Simulation summary

When a (112̄0)-oriented surface of Sc₂Ir₃Zn in No. 164 (13.3 Å thick film) is calculated with DFT (r2SCAN), the nearest-neighbor distance averaged over all atoms is 2.644 Å, the distance between the top and bottom atomic planes of the slab is 11.29 Å and the shortest interatomic distance is 2.539 Å. We ran hybrid DFT (HSE06) on a (101)-oriented surface of ordered Sn₀.₅Ge₀.₅Se₂ in No. 112 (10.1 Å thick film) and found that its nearest-neighbor distance averaged over all atoms is 2.402 Å, its distance between the top and bottom atomic planes of the slab is 9.933 Å and its shortest interatomic distance is 2.352 Å. When a (001)-oriented surface of Sn₃AsTe₂ in No. 12 (13.1 Å thick film) is calculated with DFT (r2SCAN), the nearest-neighbor distance averaged over all atoms is 2.941 Å, the distance between the top and bottom atomic planes of the slab is 11.57 Å and the shortest interatomic distance is 2.765 Å. When a film, in (001) orientation, of aluminum (Al) (thickness ~12 Å, Cu replacing the outermost Al atoms) is calculated with DFT (PBEsol), the nearest-neighbor distance averaged over all atoms is 2.601 Å, the out-of-plane distance between the outermost atoms is 8.954 Å and the nearest-neighbour distance from a substitution site to the rest of the slab is 2.493 Å. When a (112̄0)-oriented surface of Cd₃Zn₂Se₂Te₃ in No. 160 (8.7 Å thick film) is calculated with hybrid DFT (HSE06), the nearest-neighbor distance averaged over all atoms is 2.596 Å, the distance between the top and bottom atomic planes of the slab is 7.544 Å and the shortest interatomic distance is 2.398 Å. When the (110) surface of Nb2RhAu2 in Immm (9.3 Å film) is calculated with DFT (r2SCAN), the nearest-neighbor distance averaged over all atoms is 2.710 Å, the distance between the top and bottom atomic planes of the slab is 7.320 Å and the shortest interatomic distance is 2.553 Å. When a (101̄0)-oriented surface of Mn₂Ge in No. 194 (14.2 Å thick film) is calculated with DFT (PBEsol), the nearest-neighbor distance averaged over all atoms is 2.422 Å, the distance between the top and bottom atomic planes of the slab is 13.39 Å and the shortest interatomic distance is 2.352 Å. We ran DFT (r2SCAN) on a (010)-oriented surface of PdIn₂ in No. 70 (7.4 Å thick film) and found that its nearest-neighbor distance averaged over all atoms is 2.717 Å, its distance between the top and bottom atomic planes of the slab is 6.733 Å and its shortest interatomic distance is 2.644 Å. We ran DFT (r2SCAN) on a (112̄0)-oriented surface of HfZrPd₄In₂ in No. 187 (6.7 Å thick film) and found that its nearest-neighbor distance averaged over all atoms is 2.697 Å, its distance between the top and bottom atomic planes of the slab is 5.083 Å and its shortest interatomic distance is 2.625 Å. When the (11-20) surface of PtSeTe in P3m1 (7.9 Å film) is calculated with DFT (PBEsol), the nearest-neighbor distance averaged over all atoms is 2.510 Å, the distance between the top and bottom atomic planes of the slab is 5.954 Å and the shortest interatomic distance is 2.420 Å. When a (010) film of IrGa2O6 (about 10 Å thick (on the ordered crystal's own axes), with S for the outermost O) is calculated with DFT (PBEsol), the nearest-neighbor distance averaged over all atoms is 1.972 Å, the out-of-plane distance between the outermost atoms is 10.72 Å and the nearest-neighbour distance from a substitution site to the rest of the slab is 2.284 Å. When a (100)-oriented surface of ordered HgSe₀.₂Te₀.₈ in No. 82 (15.3 Å thick film) is calculated with DFT (r2SCAN), the nearest-neighbor distance averaged over all atoms is 2.689 Å, the distance between the top and bottom atomic planes of the slab is 15.00 Å and the shortest interatomic distance is 2.492 Å. We ran DFT (r2SCAN) on the (110) surface of YScIrZn in F-43m (9.5 Å film) and found that its nearest-neighbor distance averaged over all atoms is 2.720 Å, its distance between the top and bottom atomic planes of the slab is 7.777 Å and its shortest interatomic distance is 2.643 Å. When a (112̄0)-oriented surface of Mg₂Zn₃S₃Te₂ in No. 160 (6.1 Å thick film) is calculated with hybrid DFT (HSE06), the nearest-neighbor distance averaged over all atoms is 2.376 Å, the distance between the top and bottom atomic planes of the slab is 4.809 Å and the shortest interatomic distance is 2.253 Å. When a (010)-oriented surface of Mg₂Y₃Au₃Zn in No. 38 (19.5 Å thick film) is calculated with DFT (r2SCAN), the nearest-neighbor distance averaged over all atoms is 2.830 Å, the distance between the top and bottom atomic planes of the slab is 17.93 Å and the shortest interatomic distance is 2.728 Å. When a film, in (110) orientation, of La₂AlSi (about 10 Å thick, orientation given in the ordered crystal's axes, with cerium in place of the outermost lanthanum) is calculated with DFT (PBEsol), the nearest-neighbor distance averaged over all atoms is 2.758 Å, the out-of-plane distance between the outermost atoms is 9.173 Å and the nearest-neighbour distance from a substitution site to the rest of the slab is 2.874 Å. We ran DFT (r2SCAN) on a (110)-oriented surface of Sr₄Mg₃Zn₂ in No. 12 (12.8 Å thick film) and found that its nearest-neighbor distance averaged over all atoms is 3.051 Å, its distance between the top and bottom atomic planes of the slab is 12.35 Å and its shortest interatomic distance is 2.752 Å. When the (100) surface of In2Al3P3As2 in Imm2 (8.1 Å film) is calculated with hybrid DFT (HSE06), the nearest-neighbor distance averaged over all atoms is 2.403 Å, the distance between the top and bottom atomic planes of the slab is 7.135 Å and the shortest interatomic distance is 2.328 Å. When the (110) surface of ScHfIr2 in P4/mmm (8.8 Å film) is calculated with DFT (r2SCAN), the nearest-neighbor distance averaged over all atoms is 2.732 Å, the distance between the top and bottom atomic planes of the slab is 6.976 Å and the shortest interatomic distance is 2.631 Å. We ran DFT (r2SCAN) on a (110)-oriented surface of Zr₄PtCu in No. 123 (9.3 Å thick film) and found that its nearest-neighbor distance averaged over all atoms is 2.764 Å, its distance between the top and bottom atomic planes of the slab is 6.976 Å and its shortest interatomic distance is 2.728 Å. We ran DFT (r2SCAN) on a (001)-oriented surface of Y₂Pt₂In₃ in No. 12 (13.6 Å thick film) and found that its nearest-neighbor distance averaged over all atoms is 2.830 Å, its distance between the top and bottom atomic planes of the slab is 12.83 Å and its shortest interatomic distance is 2.743 Å. When a (001)-oriented surface of Fe₄Al₃ in No. 139 (9.8 Å thick film) is calculated with DFT (r2SCAN), the nearest-neighbor distance averaged over all atoms is 2.506 Å, the distance between the top and bottom atomic planes of the slab is 7.914 Å and the shortest interatomic distance is 2.498 Å. When a sheet of TlCdF2Br in P4mm (3 layers) is calculated with r2SCAN+rVV10, the nearest-neighbor distance averaged over all atoms is 2.379 Å, the out-of-plane distance between the outermost atoms is 19.80 Å and the average interlayer distance d is 7.314 Å. We ran DFT (r2SCAN) on a (112̄0)-oriented surface of TiNbC in No. 160 (7.7 Å thick film) and found that its nearest-neighbor distance averaged over all atoms is 2.081 Å, its distance between the top and bottom atomic planes of the slab is 6.169 Å and its shortest interatomic distance is 2.027 Å.